rev-vdW-DF2 gives a single Mn atom adsorbed on Ru(0001) with a monolayer of H in the fcc hollow sites (remark: the same calculation in r2SCAN+rVV10 missed its lab check on barriers) a minimum activation energy for surface diffusion by hopping of 0.275 eV.

RPBE predicts that one adsorbed O atom on an W(110) substrate (remark: the same calculation in r2SCAN+rVV10 missed its lab check on barriers) has a minimum activation energy for surface diffusion by hopping of 0.437 eV.

DFT (PBEsol) gives an adsorbed Ir monomer on Ta(110) stretched biaxially by 3% (remark: not checked against measurements) a minimum activation energy for surface diffusion by hopping of 0.861 eV.

rev-vdW-DF2 gives an In adatom on bare TiN(100) (remark: the same calculation in r2SCAN+rVV10 missed its lab check on barriers; the program warned about an electronic state) a minimum activation energy for surface diffusion by hopping of 0.216 eV.